Computed values

When cubic AlP [#216] ((111)[112̄] shear loading, all other σij = 0) is calculated with r2SCAN, the effective elastic constant of the slowest sound wave at shear strain γ = 35% is 6.8 GPa.
When the aqueous reaction H2O + H16Ge10 (SMILES [GeH2]1[GeH]2[GeH2][GeH]3[GeH2][GeH]1[GeH2][GeH]([GeH2]2)[GeH2]3) → H18Ge10O (SMILES [OH][GeH]1[GeH2][GeH]2[GeH2][GeH]([GeH3])[GeH2][GeH]([GeH2]1)[GeH2]2) (undissociated species, c = 1 mol/L, pure H2O as implicit solvent only) is calculated with ωB97M-V/SMD//B3LYP-D4 (remark: checked against only a few measurements), the ΔG of reaction (25 °C) is 50.8 kJ mol⁻¹ and the electronic reaction energy ΔE is 29.4 kJ mol⁻¹.